Simulation summary

formula; system; method; remark; result
defective monoclinic ZrO₂ (P21/c) containing non-charge-compensated O vacancies, 3.12% of O sites; pseudomorphic to the polar phase's (001) plane biaxially strained by 0%, adopting its own minimum-energy orientation, Zr₃₂O₆₂ cell; PBEsol; not checked against measurements; theoretical bandgap (counting any defect levels) 0.60 eV
GaN (wurtzite), Ca content 16.7% and Si content 16.7% of cation sites; (0001) thin film under +2% biaxial strain, one quasirandom Ga₃₂Ca₈Si₈N₄₈ supercell; HSE06 on r2SCAN+rVV10 geometries; this method missed its lab check; theoretical bandgap (counting any defect levels) 2.51 eV
Al₀.₇₅Sc₀.₂₅N (wurtzite), Ca content 8.33% and Zr content 8.33% of cation sites; zero stress, one Al₂₈Sc₁₂Zr₄Ca₄N₄₈ special quasirandom structure (SQS); HSE06; this method missed its lab check; theoretical bandgap (counting any defect levels) 3.20 eV
P42/nmc tetragonal Hf₀.₅Zr₀.₅O₂, Fe on 18.8% of cation sites, compensating O vacancies on 4.69% of O sites; zero stress, one Hf₁₃Zr₁₃Fe₆O₆₁ special quasirandom structure (SQS); HSE06 on r2SCAN+rVV10 geometries; "not checked against measurements; the tetragonal cell is distorted, and is tetragonal only on average"; theoretical bandgap (counting any defect levels) 3.55 eV
Co-doped antipolar orthorhombic Pbca ZrO₂ with 9.38% Co on the cation sites and 4.69% charge-compensating O vacancies on the O sites; zero stress, one Zr₂₉Co₃O₆₁ special quasirandom structure (SQS); HSE06 on r2SCAN+rVV10 geometries; not checked against measurements; theoretical bandgap (counting any defect levels) 4.05 eV
Ruddlesden-Popper phase Sr₃Ti₂O₇; (001) film clamped to the lattice of SrVO3, space group Ccce; HSE06 on r2SCAN+rVV10 geometries; not checked against measurements; theoretical bandgap 3.62 eV
non-polar orthorhombic (Pbcn) Hf0.5Zr0.5O2 with Gd on 3.12% of the cation sites and F on 1.56% of the anion sites; stress-free, one quasi-random Zr16Hf15GdO63F cell; r2SCAN; "not checked against measurements; 4f levels left out"; theoretical bandgap (counting any defect levels) 5.02 eV
monoclinic P21/c Hf₀.₅Zr₀.₅O₂ with 6.25% Ge substitution on the cation sublattice and 3.12% uncompensated vacancies on the O sublattice; zero stress, one Hf₁₅Zr₁₅Ge₂O₆₂ special quasirandom structure (SQS); HSE06; not checked against measurements; theoretical bandgap (counting any defect levels) 3.32 eV